- ordered In0.5Al0.5Se(010) slab (C2/c), film 12.1 angstroms in thickness: TASK electron affinity 4.8 eV
- CuInHfSe4 (Imma), neutral Se vacancy (VSe) (next to 1 Cu, 1 Hf and 2 In), 28-atom host supercell: DFT-HSE06 calculated maximum gap around the Fermi energy 0.372 eV, calculated E_LUMO − E_HOMO 0.372 eV
- CsYCdBr6(11-20) slab (P312), film 7.2 angstroms in thickness: DFT-HSE06 ionisation energy 7.5 eV
- Ga2AlBP4 (P3m1), neutral P on the Al site (PAl), 32-atom host supercell: DFT-PBEsol calculated E_LUMO − E_HOMO 0.000 eV